DFT results

With PBEsol+DMFT, we obtain for orthorhombic In5Au8Ni (space group Amm2, orthorhombic) a largest long-lived d-shell local moment in the paramagnetic state of 0.165 μ_B, a largest equal-time local magnetic moment of any d shell of 0.980 μ_B and a quasiparticle mass enhancement factor m*/mb of 1.182. With PBEsol+DMFT, we obtain for tetragonal rutile VO2 a largest long-lived d-shell local moment in the paramagnetic state of 0.613 μ_B, a largest equal-time local magnetic moment of any d shell of 1.570 μ_B and a quasiparticle mass enhancement factor m*/mb of 1.941. With PBEsol+DMFT, we obtain for orthorhombic Ni2SSe (space group Cmmm, orthorhombic) a largest long-lived d-shell local moment in the paramagnetic state of 0.367 μ_B, a largest equal-time local magnetic moment of any d shell of 1.048 μ_B and a quasiparticle mass enhancement factor m*/mb of 1.768. Calculations on AgCuNiSn (space group Pmmm) with PBEsol+DMFT yield a largest long-lived d-shell local moment in the paramagnetic state of 0.062 μ_B, a largest equal-time local magnetic moment of any d shell of 0.935 μ_B and a quasiparticle mass enhancement factor m*/mb of 1.216. Calculations on orthorhombic CoFeCrYC (space group Pmmm, orthorhombic) with PBEsol+DMFT yield a largest long-lived d-shell local moment in the paramagnetic state of 1.558 μ_B and a largest equal-time local magnetic moment of any d shell of 2.385 μ_B. With PBEsol+DMFT, we obtain for tetragonal Zn2NiPd3 (space group P4/mmm, tetragonal) a largest long-lived d-shell local moment in the paramagnetic state of 0.706 μ_B, a largest equal-time local magnetic moment of any d shell of 1.013 μ_B and a quasiparticle mass enhancement factor m*/mb of 3.830. With PBEsol+DMFT, we obtain for CaRuPb2O6 (space group R3) (R3 order with 43% unlike pairs) a largest long-lived d-shell local moment in the paramagnetic state of 1.636 μ_B and a largest equal-time local magnetic moment of any d shell of 2.217 μ_B. With PBEsol+DMFT, we obtain for hexagonal TiTaSi (space group P-62m, hexagonal) a largest long-lived d-shell local moment in the paramagnetic state of 0.160 μ_B, a largest equal-time local magnetic moment of any d shell of 1.617 μ_B and a quasiparticle mass enhancement factor m*/mb of 1.112. With PBEsol+DMFT, we obtain for orthorhombic W3Cu (space group Immm, orthorhombic) (on the lattice of TiW3) a largest long-lived d-shell local moment in the paramagnetic state of 0.009 μ_B, a largest equal-time local magnetic moment of any d shell of 0.476 μ_B and a quasiparticle mass enhancement factor m*/mb of 1.002. Calculations on tetragonal Ga2CuIr2CrHf2 (space group P-4m2, tetragonal) with PBEsol+DMFT yield a largest long-lived d-shell local moment in the paramagnetic state of 1.900 μ_B, a largest equal-time local magnetic moment of any d shell of 2.603 μ_B and a quasiparticle mass enhancement factor m*/mb of 2.950. Calculations on tetragonal Al5IrFe4 (space group P4/mmm, tetragonal) (+1.6% biaxial strain in the (001) plane) with PBEsol+DMFT yield a largest long-lived d-shell local moment in the paramagnetic state of 0.678 μ_B, a largest equal-time local magnetic moment of any d shell of 1.760 μ_B and a quasiparticle mass enhancement factor m*/mb of 1.738. Calculations on monoclinic PdPtFe6 (space group C2/m, monoclinic) (P4/mmm order) with PBEsol+DMFT yield a largest long-lived d-shell local moment in the paramagnetic state of 2.063 μ_B and a largest equal-time local magnetic moment of any d shell of 2.528 μ_B. Calculations on tetragonal Mo2Ba2NO5 (space group P4/mmm, tetragonal) with PBEsol+DMFT yield a largest long-lived d-shell local moment in the paramagnetic state of 0.291 μ_B, a largest equal-time local magnetic moment of any d shell of 1.696 μ_B and a quasiparticle mass enhancement factor m*/mb of 1.305. Calculations on Mn3Fe2Co2 (space group Fmmm) (at 3 GPa) with PBEsol+DMFT yield a largest long-lived d-shell local moment in the paramagnetic state of 3.245 μ_B and a largest equal-time local magnetic moment of any d shell of 3.487 μ_B. Calculations on Be5Fe (space group F-43m) with PBEsol+DMFT yield a largest long-lived d-shell local moment in the paramagnetic state of 0.793 μ_B and a largest equal-time local magnetic moment of any d shell of 1.753 μ_B. With PBEsol+DMFT, we obtain for Ti6C3S2 (space group C2/m) (-2% biaxial strain in the (100) plane) a largest long-lived d-shell local moment in the paramagnetic state of 0.082 μ_B, a largest equal-time local magnetic moment of any d shell of 1.560 μ_B and a quasiparticle mass enhancement factor m*/mb of 1.133.